Calculated properties

r2SCAN+rVV10 run on Ge(111), with one H on each top Ge atom, etch step (*Ge)SiHCl2 + HCl(g) → *GeH + SiHCl3(g) (HCl breaking the last Si-Ge back bond), 1.25 nm² cell finished: final-state length of the newly formed Ge–H bond = 1.54 Å